First-principles data

According to HSE06, the (100) surface of BaMgAsH (P4/nmm) (11.0 Å film) has a calculated band gap of 2.0 eV. According to HSE06, the (010) surface of Ta2MoN3 (Pmc21) (8.9 Å film) has a calculated band gap of 0.0 eV. According to PBEsol, the (010) Sc6As5Se surface (C2/m) (17.2 Å film) has a calculated band gap of 0.0 eV. According to PBEsol, the (001) surface of Y2GeSb (Cmcm) (6.1 Å film) has a calculated band gap of 0.0 eV. At the HSE06 level, Sc2Rh4ZnSn (R-3m) shows a calculated band gap of 0.0 eV. According to HSE12s, SnGe4Si (Cm) has a calculated band gap of 0.7 eV. According to LAK, Li2RaGeTe2Se2 (Fmm2) has a calculated band gap of 1.6 eV. At the HSE06 level, the (110) Ir3PtAl4 surface (P4/mmm) (8.2 Å film) shows a calculated band gap of 0.0 eV.